a (121)-oriented BaMg$_5$Tl$_2$ surface (space group Immm, no. 71) was studied in r2SCAN, where its surface energy per unit area equals 0.66 J m⁻². I4/mmm Ba$_2$ZrS$_4$(110) deposited on P6$_3$/mmc tungsten diselenide (0001) was studied in r2SCAN+rVV10, where its work of separation (WoS) equals 0.220 J m⁻², its minimum distance across the interface d$_{min}$ equals 3.16 Å and its potential step due to the interface dipole equals -0.0407 eV.